{"compound": "a-InGaZnO4 cooled at a rate of 270 × 10¹² K/s", "system": "O atom (bonded to 3 In; 2.75 Å from the defect) at an O vacancy holding two H (charge 0; as two H on metals; the missing O was bonded to 2 In and 2 Zn; nearest metals Zn at 1.8 Å, Zn at 2.0 Å, In at 2.2 Å, Ga at 3.4 Å and Ga at 3.5 Å)", "method": "HSE06 on r2SCAN geometries", "remark": "such values missed their lab check; a learned potential made the glass; includes a lasting rearrangement of the glass", "¹⁷O quadrupole coupling constant (C_Q) [MHz]": 5.93}